wurtzite-type GaN with zinc substituted on 12.5% and molybdenum on 4.17% of the cation sites, single-domain, fully relaxed Ga40Zn6Mo2N48 supercell, one special quasi-random structure | LDA (remark: not checked against measurements; the gap is narrow, which makes responses unsure) | piezoelectric constant e33 0.88 C/m² | piezoelectric constant e31 -0.46 C/m² | piezoelectric constant e15 -0.26 C/m² | piezoelectric constant e31,f of a clamped film -0.72 C/m²
polar orthorhombic ZrO2 (space group 29) with a cation-site Ti fraction of 6.25%, biaxially strained (+2%) (111) film, one Zr30Ti2O64 special quasi-random supercell, monodomain state, direction 1 the long axis and direction 3 the polar axis, with P measured from fluorite | r2SCAN+rVV10 (remark: not checked against measurements) | piezoelectric constant e33 -1.98 C/m² | piezoelectric constant e31 -3.31 C/m² | piezoelectric constant e32 -2.53 C/m² | piezoelectric constant e15 -0.55 C/m² | piezoelectric constant e24 0.76 C/m²
polar orthorhombic (Pca21) HfO2 with Si on 6.25% of the cation sites, (001) film at -3% biaxial strain, one quasi-random Hf30Si2O64 cell, single domain, axis 1 the long one and 3 along the polarization as counted from fluorite | r2SCAN+rVV10 (remark: not checked against measurements; functionals disagree widely) | piezoelectric constant e33 0.03 C/m²
Sc-doped wurtzite GaN with Sc on 16.7% of cation sites, (0001) layer biaxially strained by -2%, one quasi-random Ga40Sc8N48 structure, one polar domain | PBEsol (remark: not checked against measurements) | piezoelectric constant e33 0.72 C/m² | piezoelectric constant e31 -0.61 C/m² | piezoelectric constant e15 -0.40 C/m² | piezoelectric constant e31,f of a clamped film -0.86 C/m²
wurtzite-type AlN with zinc substituted on 16.7% and silicon on 16.7% of the cation sites, (0001) layer biaxially strained by +3%, one quasi-random Al32Zn8Si8N48 structure, one polar domain | PBEsol (remark: not checked against measurements) | piezoelectric constant e33 1.86 C/m² | piezoelectric constant e31 -0.35 C/m² | piezoelectric constant e15 -0.15 C/m² | piezoelectric constant e31,f of a clamped film -1.00 C/m²
wurtzite-type GaN with lithium substituted on 2.08% and zirconium on 4.17% of the cation sites, single-domain, fully relaxed Ga45Zr2LiN48 supercell, one special quasi-random structure | r2SCAN (remark: not checked against measurements) | piezoelectric constant e33 0.89 C/m² | piezoelectric constant e31 -0.43 C/m² | piezoelectric constant e15 -0.28 C/m² | piezoelectric constant e31,f of a clamped film -0.68 C/m²
polar orthorhombic (Pca21) ZrO2, (011) layer strained biaxially by -1%, no domain walls, long axis as 1 and polarization direction as 3, fluorite taken as the nonpolar reference | LDA (remark: not checked against measurements) | piezoelectric constant e33 -1.87 C/m² | piezoelectric constant e31 -0.97 C/m² | piezoelectric constant e32 -1.64 C/m² | piezoelectric constant e15 -0.11 C/m² | piezoelectric constant e24 0.83 C/m²
wurtzite-type AlN with beryllium substituted on 25% and silicon on 25% of the cation sites, single-domain, fully relaxed Al24Be12Si12N48 supercell, one special quasi-random structure | LDA (remark: not checked against measurements) | piezoelectric constant e33 1.31 C/m² | piezoelectric constant e31 -0.45 C/m² | piezoelectric constant e15 -0.24 C/m² | piezoelectric constant e31,f of a clamped film -0.79 C/m²
wurtzite GaN with Ca on 12.5% of the cation sites and Si on 12.5% of the cation sites, stress-free, one quasi-random Ga36Ca6Si6N48 cell, single domain | LDA (remark: not checked against measurements) | piezoelectric constant e33 0.92 C/m² | piezoelectric constant e31 -0.40 C/m² | piezoelectric constant e15 -0.35 C/m² | piezoelectric constant e31,f of a clamped film -0.71 C/m²
polar orthorhombic (Pca21) ZrO2 with Nb on 3.12% of the cation sites and N on 1.56% of the anion sites, stress-free, one quasi-random Zr31NbO63N cell, single domain, axis 1 the long one and 3 along the polarization as counted from fluorite | r2SCAN (remark: not checked against measurements) | piezoelectric constant e33 -1.50 C/m² | piezoelectric constant e31 -2.19 C/m² | piezoelectric constant e32 -2.04 C/m² | piezoelectric constant e15 -0.35 C/m² | piezoelectric constant e24 0.79 C/m²
polar orthorhombic (Pca21) HfO2 with La on 6.25% of the cation sites and F on 3.12% of the anion sites, stress-free, one quasi-random Hf30La2O62F2 cell, single domain, axis 1 the long one and 3 along the polarization as counted from fluorite | LDA (remark: not checked against measurements) | piezoelectric constant e33 -1.48 C/m² | piezoelectric constant e31 -1.32 C/m² | piezoelectric constant e32 -1.20 C/m² | piezoelectric constant e15 -0.16 C/m² | piezoelectric constant e24 0.76 C/m²
wurtzite-type AlN with gallium substituted on 8.33% and gadolinium on 8.33% of the cation sites, single-domain, fully relaxed Al40Ga4Gd4N48 supercell, one special quasi-random structure | r2SCAN (remark: not checked against measurements) | piezoelectric constant e33 1.43 C/m² | piezoelectric constant e31 -0.54 C/m² | piezoelectric constant e15 -0.36 C/m² | piezoelectric constant e31,f of a clamped film -1.01 C/m²